Within MACE-MPA-0 (machine-learned potential), ZrTiCSe in P-6m2 is found to have a lowest optical phonon at the zone centre (negative if imaginary) of 89.33 cm⁻¹.

IrAuCu2 in R3m was studied in PBEsol, where its lowest optical phonon at the zone centre (negative if imaginary) equals 53.52 cm⁻¹.

AgGaSe2O8 in C2/m was studied in PET-MAD-S 1.6 (machine-learned potential), where its lowest optical phonon at the zone centre (negative if imaginary) equals 45.20 cm⁻¹.

Within SevenNet-0+D3(BJ) (machine-learned potential), orthorhombic Sb2Se3 in Pnma ((010) plane strained biaxially by -2%) is found to have a lowest optical phonon at the zone centre (negative if imaginary) of 19.94 cm⁻¹.

HgZn2S3 in Imm2 was studied in PBEsol, where its lowest optical phonon at the zone centre (negative if imaginary) equals 41.71 cm⁻¹, its mean lattice thermal conductivity at 300 K equals 4.687 W/(m K) and its mean lattice thermal conductivity at 300 K with a single isotope of each element equals 4.770 W/(m K).

Within PBEsol, Hg2Zn2Se3Te in Pm (lattice fixed to that of Cd2Zn2Se3Te) is found to have a lowest optical phonon at the zone centre (negative if imaginary) of 15.44 cm⁻¹.

Hf4RhIn in P4/mmm was studied in HSE06, where its lowest optical phonon at the zone centre (negative if imaginary) equals 52.06 cm⁻¹.

Sn4SiGe3 in Pmm2 (+4.5% shear strain between [001] and [100]) was studied in PBEsol, where its lowest optical phonon at the zone centre (negative if imaginary) equals 29.46 cm⁻¹.